With ωB97M-V/SMD//B3LYP-D4 with no outer waters, we obtain for [Ru(HO2)3(H2O)3]+ in water (distorted octahedral, singlet, ligand bound by 3 O, protonated at O ×3; ligand, in any protonation state: peroxide) (remark: a structure keeps a stray imaginary mode) a minimum Wiberg bond index between Ru and the ligand's O atoms of 0.76, a max WBI(Ru–O) to the ligand of 0.87, a lowest Ru–O(H2O) WBI of 0.21 and a max Wiberg BO for Ru–aqua bonds of 0.32.